Calculated properties

Calculations on weberite-type Y3TaO7 [C2221, orthorhombic] with DFT-r2SCAN yield a misfit strain for the best simple lattice match to Si(001) of 3.6 %.
With DFT-r2SCAN, we obtain for the yttrium titanium tin oxide Y4Ti3SnO14 [R-3m, rhombohedral] a misfit strain for the best simple lattice match to Si(001) of 7.1 %.